{"compound": "tetragonal YSc2P3", "space_group": "I4/mmm", "method": "PBEsol", "elastic constant C33 [GPa]": 233.3, "elastic constant C44 [GPa]": 46.54, "Poisson's ratio from the Hill-averaged bulk and shear moduli": 0.234, "longitudinal acoustic velocity (polycrystalline average) [km/s]": 6.875, "aggregate shear-wave velocity V_S [km/s]": 4.050, "θ_D from elastic constants [K]": 496.5}
{"compound": "NbAlCo", "space_group": "P63/mmc", "method": "r2SCAN", "elastic constant C33 [GPa]": 336.8, "elastic constant C44 [GPa]": 76.20, "Poisson's ratio from the Hill-averaged bulk and shear moduli": 0.337, "longitudinal acoustic velocity (polycrystalline average) [km/s]": 6.356, "aggregate shear-wave velocity V_S [km/s]": 3.149, "θ_D from elastic constants [K]": 435.6}
{"compound": "trigonal TiPd2O6", "space_group": "P-31m", "system": "at the lattice parameters of ZrPd2O6", "method": "vdW-DF", "elastic constant C33 [GPa]": 163.9, "elastic constant C44 [GPa]": 89.06, "Poisson's ratio from the Hill-averaged bulk and shear moduli": 0.239, "longitudinal acoustic velocity (polycrystalline average) [km/s]": 6.412, "aggregate shear-wave velocity V_S [km/s]": 3.756, "θ_D from elastic constants [K]": 542.0}
{"compound": "tetragonal Cd2SiO4", "space_group": "I4/mmm", "method": "r2SCAN", "elastic constant C33 [GPa]": 283.2, "elastic constant C44 [GPa]": 79.80, "Poisson's ratio from the Hill-averaged bulk and shear moduli": 0.322, "longitudinal acoustic velocity (polycrystalline average) [km/s]": 6.615, "aggregate shear-wave velocity V_S [km/s]": 3.390, "θ_D from elastic constants [K]": 516.1}